Computed values

| Compound | System | Functional | Remark | Long-range migration barrier from the deepest site (charge +2) [eV] |
|---|---|---|---|---|
| O-site vacancy in amorphous quaternary In–Ga–Zn–O, In:Ga:Zn = 2:1:2 | 161-atom sample no. 7 | DFT-HSE06 | a learned potential made the glass; not checked against measurements; the highest saddle's energy is only estimated | 1.27 |